First-principles data

We ran PET-MAD-S 1.6+D3(BJ) (machine-learned potential) on monoclinic Mo4S3Se3Te2 (No. 6) (-1% equibiaxial strain in (001)) and found that its E(ε) − E(0) is 2.310 meV per atom and its mean biaxial stress (tension positive) is -1.839 GPa. When LaCuOSe (P4/nmm) (+2% biaxial strain in the (001) plane) is calculated with PBE, the E(ε) − E(0) is 5.929 meV per atom and the mean biaxial stress (tension positive) is 2.592 GPa. When BaPI (Cc) (+1.2% biaxial strain in the (100) plane) is calculated with SevenNet-l3i5 (machine-learned potential), the E(ε) − E(0) is 0.801 meV per atom and the mean biaxial stress (tension positive) is 0.273 GPa. When Ag2Cu3NiSn2 (Pm) (-3.6% biaxial strain in the (001) plane) is calculated with PET-OMat-S (machine-learned potential), the E(ε) − E(0) is 8.011 meV per atom and the mean biaxial stress (tension positive) is -2.015 GPa.